Computed values

Q: What does DFT-PBEsol give for Ga2Se3S2 [Cm]?
A: The energy of formation is -0.42 eV per atom.